monoclinic Ag2F5 (C2/m) was studied in r2SCAN, where its F2 release energy equals 1.58 eV per molecule and its first-stage gravimetric F2 release capacity equals 6.1 %.